Simulation summary

| Compound | Symmetry | Case | measured | Functional | Remark | Specific surface energy [J/m^2] |
|---|---|---|---|---|---|---|
| rhombohedral ordered Ca₀.₅Sr₀.₅F₂ | R-3m | (11-20) slab, d_slab = 5.9 Å | - | PET-OMAD-S (machine-learned potential) | - | 0.62 |
| tetragonal CoNiAl₂ | P4/mmm | (110) slab, d_slab = 4.0 Å | - | RPBE | doubtful: it includes the strain energy of another functional's geometry | 1.71 |
| B1 niobium(IV) carbide | - | (001) slab, d_slab = 6.7 Å | NbC (Fm-3m): mean surface energy = 2.35 J/m² | SevenNet-0 (machine-learned potential) | - | 1.61 |
| orthorhombic Sc₂AlN₃ | Immm | (001) slab, d_slab = 9.2 Å | - | PBEsol | - | 2.80 |